First-principles data

We ran r2SCAN+U+rVV10 on Ti₃SCl₇ (P3) and found that its magnetisation is 0.14 T.

When Sr₅Cu₂Ga (I4/mcm) is calculated with r²SCAN, the magnetisation is 0.002 T and the spin polarisation at Fermi level is -2 %.

We ran r²SCAN on TaNi₄Pd (F4̄3m) and found that its magnetisation is 0.11 T and its spin polarisation at Fermi level is -11 %.

When Sc₄Co₃Pd (P4/mmm) is calculated with r²SCAN, the magnetisation is 0.12 T and the spin polarisation at Fermi level is 46 %.

We ran r²SCAN on L11 CoPt (R-3m) and found that its magnetisation is 0.97 T and its spin polarisation at Fermi level is -62 %. As measured, CoPt (L1_0, P4/mmm) has a saturation magnetisation of 1.01 T (298 K).

When CaZnVF₆ (P3̄1c) is calculated with r2SCAN+U, the magnetisation is 0.29 T.

When BaNi₂Cu (R3m) is calculated with r²SCAN, the magnetisation is 0.084 T and the spin polarisation at Fermi level is -22 %.

When NaCe(CO₃)₂ (Pmc2₁) is calculated with r2SCAN+U, the magnetisation is 0.099 T.

We ran r2SCAN+U on PbVF5 (I4/m) and found that its magnetisation is 0.058 T.

We ran r2SCAN+U on Gd2CoPo2O6(SO4)2 (P-1) and found that its magnetisation is 0.12 T.

We ran r2SCAN+rVV10 on Tl₃YNp₂Te₆ (C2/m) and found that its magnetisation is 0.22 T.

We ran r2SCAN+rVV10 on Rb4La3CeS8 (R-3m) and found that its magnetisation is 0.024 T.

When Rb₄Ce₃PaS₈ (R3̄m) is calculated with r2SCAN+rVV10, the magnetisation is 0.12 T and the spin polarisation at Fermi level is 93 %.

We ran r²SCAN on Sc₆Fe₂Sn (Immm) and found that its magnetisation is 0.091 T and its spin polarisation at Fermi level is -6 %.

When C₁₈H₃₄MnN₄O₁₄ (P1̄) is calculated with r2SCAN+rVV10, the magnetisation is 0.093 T.

We ran r2SCAN+U on Ag2CuNpO6 (C2/m) and found that its magnetisation is 0.004 T and its spin polarisation at Fermi level is 61 %.

When ZnCrSnSe₄ (Imma) is calculated with r²SCAN, the magnetisation is 0.21 T and the spin polarisation at Fermi level is 36 %.

When V₃MnPd₁₂ (P4/mmm) is calculated with r²SCAN, the magnetisation is 0.068 T and the spin polarisation at Fermi level is 15 %.

We ran r2SCAN+rVV10 on CrVSe4 (P2/m) and found that its magnetisation is 0.32 T and its spin polarisation at Fermi level is 67 %.

We ran r²SCAN on Ba₂AmB₆O₁₂ (R3̄) and found that its magnetisation is 0.29 T.

We ran r²SCAN on Ra₂AmSnO₆ (Fm3̄m) and found that its magnetisation is 0.37 T.

We ran r²SCAN on Fe3Ni4Ga (I4/mmm) and found that its magnetisation is 1.43 T and its spin polarisation at Fermi level is -40 %.

We ran r²SCAN on BaCe₂CuS₅ (I4/mcm) and found that its magnetisation is 0.057 T.

When Na₂Cu(CO₃)(SO₄) (P2₁/m) is calculated with r2SCAN+U, the magnetisation is 0.076 T.

When Ba₈Pd₄Pt (R3̄m) is calculated with r²SCAN, the magnetisation is 0.012 T and the spin polarisation at Fermi level is -32 %.

We ran r2SCAN+rVV10 on CeGdSe₃ (Pnma) and found that its magnetisation is 0.090 T.

We ran r²SCAN on Y6In2O (Fm-3m) and found that its magnetisation is 0.18 T and its spin polarisation at Fermi level is 62 %.

We ran r²SCAN on MgPd₁₄Cu (Amm2) and found that its magnetisation is 0.19 T and its spin polarisation at Fermi level is -55 %.

When PuPd (Pnma) is calculated with r²SCAN, the magnetisation is 1.39 T and the spin polarisation at Fermi level is 53 %.

When Na₂UPuN₄ (P2/m) is calculated with r²SCAN, the magnetisation is 0.39 T.

We ran r2SCAN+rVV10 on Y5Sb4 (P63/mcm) and found that its magnetisation is 0.081 T and its spin polarisation at Fermi level is -40 %.

We ran r²SCAN on Sc3CuSn3 (C2/m) and found that its magnetisation is 0.018 T and its spin polarisation at Fermi level is 20 %.